First-principles data

formula	space group	method	enthalpy of mixing ΔH_mix from the P42/mnm end members AlSb and BSb [meV atom⁻¹]
tetragonal AlBSb2	I-42d	DFT (PBEsol)	177.3